Simulation summary

Task: estimate the RPBE//r2SCAN+rVV10 result for the reaction W(CO)6 → W(CO)5* + CO* (dissociative adsorption) on adsorbate-free Mo(110) (1.12 nm² simulation cell) (remark: r2SCAN+rVV10 missed its lab check on barriers).
Answer: Ea from the adsorbed state 0.24 eV, relative energy of the transition state (zero = separated reactants) -1.93 eV and energy barrier of the reverse step 0.51 eV

Q: What does RPBE//rev-vdW-DF2 give for Si3H8 adsorbed on Si-terminated Mo3Si(110) (remark: the same calculation in rev-vdW-DF2 missed its lab check)?
A: The adsorption energy, with more negative values meaning stronger binding is -0.95 eV and the formation energy relative to SiH₄(g) and H₂(g) is -0.75 eV.

Q: What does PBE0-D3(BJ) give for gaseous PtF6 (remark: spin-orbit coupling is treated only roughly)?
A: The r_min(Pt–F), centre to ligand is 1.824 angstrom, the max. Pt-F bond length (central atom to ligand) is 1.853 angstrom, the central Pt atomic charge from intrinsic atomic orbitals is 2.44 e and the Bader partial charge on the Pt centre is 2.61 e.

Task: estimate the transition-state theory on r2SCAN+rVV10 (no better than guessing on published processes) result for the initial uptake of (2,4-dimethylpentadienyl)(ethylcyclopentadienyl)ruthenium after the inhibitor 3-hexyne (100 Pa; a layer with a one-molecule gap in each cell wherever it stays) on pristine Ru(0001) compared to a-SiO₂ with a surface OH density of 4.1 per nm² (gas-phase precursor at a pressure of 10 Pa) (remark: this method missed its lab check on sticking probabilities; first steps on ideal surfaces, not a film's selectivity; one patch of a glass that a learned potential made; the slab has a lower form; this approach missed its lab check on selectivity; uptake on Ru(0001) is rough; uptake on SiO2 is rough).
Answer: log10 of the uptake selectivity for Ru(0001) over SiO₂ (ratio of rates) at 250 °C -2.3 and log10 of the uptake selectivity for Ru(0001) over SiO₂ (ratio of rates) at 350 °C -2.9

Task: estimate the CCSD(T)//ωB97X-D3(BJ) result for gaseous ZrI2 (name: zirconium diiodide).
Answer: VIE 7.34 eV

Task: estimate the r2SCAN + Boltzmann transport with a constant mean free path result for hcp cesium (r2SCAN-relaxed structure) (remark: this method missed its lab check).
Answer: initial slope dρ_H/dB of the ordinary Hall resistivity for B ∥ a at 295 K (negative if electron-like) -7.45 ×10⁻¹⁰ m³/C, ordinary part of the weak-field Hall coefficient at 295 K for H//c (RH < 0 if electron-like) -6.78 ×10⁻¹⁰ m³/C and direction-averaged ordinary low-field Hall coefficient RH at 295 K (negative for electrons) -7.23 ×10⁻¹⁰ m³/C

Q: What does r2SCAN molecular dynamics give for one impact of a neutral 25 eV Ar atom on Si(100)-(2×1), with one Cl on each dimer atom (incident along the normal, aimed at a point 0.1 Å from the highest Si atom, on a line that passes 0.75 Å from Cl 1.9 Å above the top and 0.10 Å from Si at the top, slab at 0 K, depths below the host's highest atom, negative above it) (remark: one trajectory, not a mean)?
A: The net potential-energy increase ΔEp after 347.3 fs is 11.64 eV and the net potential-energy increase ΔEp after 431.3 fs is 10.55 eV.

Q: What does ωB97M-V//ωB97X-D3(BJ) give for the gas-phase dissociation InMe2(NSi2H6) → InMe2 + NSi2H6 (remark: not checked against measurements)?
A: The ΔE_diss(0 K) is 3.71 eV.

Task: estimate the scalar-relativistic r2SCAN result for an isolated pair of neutral As and Rb atoms (lowest electronic state found, spin-unrestricted).
Answer: Nα − Nβ at R = 2.2 Å 0.00, Nα − Nβ at R = 2.4 Å 2, Nα − Nβ at R = 2.6 Å 2 and Nα − Nβ at R = 2.8 Å 2

Q: What does PBE0-D3(BJ)//ωB97X-D3(BJ) give for the gas-phase dissociative electron attachment e⁻ + Hf(NH2)2(NMe2) → Hf(NH2)(NMe2) + NH2⁻ (remark: not checked against measurements)?
A: The thermochemical threshold Eth(0 K) is 3.82 eV.

Task: estimate the r2SCAN+rVV10 result for polar o-ZrO₂ with 6.25% of the cations replaced by Ge (coherent with the (001) plane of the polar phase at -1% biaxial strain, in its own most stable orientation, one SQS supercell (Zr₃₀Ge₂O₆₄)) (remark: not checked against measurements).
Answer: energy relative to the polar o-phase (Pca2_1) film 0.0 meV per formula unit

Q: What does HSE06 on r2SCAN geometries give for an O atom (bonded to 3 In; 3.66 Å from the defect) at interstitial H (charge -1; as H on metal; nearest metals In at 1.8 Å, In at 2.2 Å, Ga at 2.6 Å, In at 2.8 Å and In at 3.4 Å) in amorphous In-Ga-Zn oxide (In:Ga:Zn = 3:1:1) (remark: such values missed their lab check; a learned potential made the glass; usually not the lowest form at this charge; includes a lasting rearrangement of the glass)?
A: The C_Q(¹⁷O) is 4.69 MHz.

Task: estimate the rev-vdW-DF2//r2SCAN+rVV10 result for the etch step (*N)2SiF2 + HF(g) → (*N)SiF3 + *NH (HF breaking the Si-N back bond; once the site has reacted with 1 HF) on amorphous Si3N4 with 4.3 F and 4.3 NH per nm² (at the Si that starts bonded to F at 1.58, F at 1.58, N at 1.72 and N at 1.74 Å, whose 1.72 Å bond breaks, 1.16 nm² cell) (remark: r2SCAN+rVV10 missed its lab check on barriers; its edge-sharing tetrahedra may be unusually reactive; one patch of a glass that a learned potential made; one site of one small amorphous model; the surface is metastable, as it has a lower form).
Answer: Ea (from the adsorbed state) 1.04 eV, transition state energy ETS referenced to the free reactants 0.63 eV and Ea (reverse) 1.54 eV

Q: What does r2SCAN-D4/SMD//B3LYP-D4 with 12 explicit outer waters give for the aqueous equilibrium [WO3(H3SiO4)]⁻ + H2O ⇌ [WO3(H2SiO4)(H2O)]²⁻ + H⁺ (ligand, in any protonation state: silicate) (remark: the same calculation in ωB97M-V/SMD missed its lab check; the method's mean absolute error on like measurements is 2.6 log units)?
A: The acidity constant pK_a at 25 °C is 13.2.

Q: What does r2SCAN+rVV10 on r2SCAN geometries give for cleavage fracture on (0001) planes in Ru (ruthenium) [P6₃/mmc] (bulk interplanar distance at the cut d = 2.13 Å) (remark: not checked against measurements)?
A: The relaxed W_sep (1×1 cell, total for the two surfaces) is 6.50 J/m2, the unrelaxed work of separation (both surfaces combined) is 6.70 J/m2 and the maximum traction under rigid separation (estimated at the r2SCAN peak-traction opening) is 42.1 GPa.

Task: estimate the r2SCAN on r2SCAN+rVV10 geometries result for a surface Rh atom (bonded to H and 9 Rh, and to C of the adsorbate; 0.1 Å above the adsorbate-free surface's top heavy atom) beside reacted GaMe3 (split into CH3Ga (on Rh) and 2 × CH3 (on Rh)) on clean (111) surface of rhodium (coverage 1.01 × 10¹⁴ cm⁻²) (remark: other products may be lower).
Answer: net Bader charge of the rhodium atom in the ground state 0.03 e and Bader charge on Rh in the core-hole state, including the charge of the hole -0.08 e

Q: What does PBE0-D3(BJ)//ωB97X-D3(BJ) give for the gas-phase dissociative electron attachment e⁻ + MoCp2(OH)2 → MoCp(OH)2⁻ + Cp (remark: not checked against measurements)?
A: The thermochemical threshold Eth(0 K) is 1.60 eV.

Q: What does ωB97M-V//ωB97X-D3(BJ) give for the gas-phase dissociative electron attachment e⁻ + SnCl(NH2)2 → Sn(NH2)2⁻ + Cl (remark: not checked against measurements)?
A: The thermochemical threshold Eth(0 K) is 2.00 eV.

Task: estimate the GGA-PBEsol result for tin cluster containing 4 atoms, supported on titanium(0001) (lowest-energy 3D or upright configuration) (remark: the program warned about an electronic state; the slab's magnetism may be an artefact).
Answer: closest Sn···Sn contact within the cluster 2.90 angstrom, min. distance to a surface titanium atom 2.59 angstrom, total Hirshfeld spin moment of the cluster 0.0 Bohr magnetons and cluster adhesion energy referenced to the unrelaxed gas-phase cluster in its supported shape (positive means bound) 10.07 eV

Task: estimate the HSE06-D3(BJ)//r2SCAN+rVV10 result for the etch step (*NH)2(*O)SiF + HF(g) + H2O(g) → (*NH)(*O)SiF2···*NH2 + H2O(g) (HF adding across the Si-N back bond, with H2O as the proton's relay; NH in place of two of the site's O neighbours) on α-cristobalite SiO2(101) with 4.9 single silanols per nm² (1.63 nm² cell) (remark: r2SCAN+rVV10 missed its lab check on barriers; a better way to the gas may need less).
Answer: maximum energy climb along the path through desorption, from any state to a later one 0.96 eV

Task: estimate the one-shot HSE06 on r2SCAN+rVV10 orbitals and geometries result for a free-standing (10-10) film of 6 cation layers cut from wurtzite (P63mc) GaN (2×1 cell, with 2 HCl taken up on each face per 33 Å² cell) (remark: not checked against measurements; sensitive to the arrangement of H; the k-mesh can miss a band edge).
Answer: ionization energy averaged over both surfaces 7.75 eV, electron affinity averaged over both surfaces 4.72 eV and calculated Eg (counting any surface states) 3.0 eV

Task: estimate the RPBE//rev-vdW-DF2 result for the CH₂CCCHCHC + O → CHCCCHCHC + OH reaction with all species adsorbed on Ir(211) (remark: not checked against measurements).
Answer: reaction energy relative to isolated adsorbed species, without coadsorbate interactions -0.09 eV

Q: What does r2SCAN+rVV10 give for orthorhombic Hf₀.₇₅Zr₀.₂₅O₂ (space group Pbca, antipolar) (fully relaxed Hf₂₄Zr₈O₆₄ supercell, one special quasi-random structure)?
A: The shortest pseudocubic lattice parameter is 5.002 angstrom, the intermediate pseudocubic lattice constant is 5.057 angstrom and the maximum pseudocubic lattice parameter is 5.229 angstrom.

Q: What does r²SCAN give for C on N's site next to S on N's site in BN [F-43m] (charge +1, Cs symmetry)?
A: The mean C–B distance over 3 neighbors of the defect C atom in a 96-site cell with one k-point is 1.570 angstrom and the net spin magnetic moment is 1 Bohr magnetons.